A neutral Si monovacancy (next to 3 Mo, 2 Nb and 9 Si) in Nb2MoSi6 (niobium molybdenum silicide) [C222] (supercell of 36 atoms) was studied in r2SCAN meta-GGA, where its average DOS within approximately ±0.4 eV of the Fermi level equals 0.331 states/eV per atom.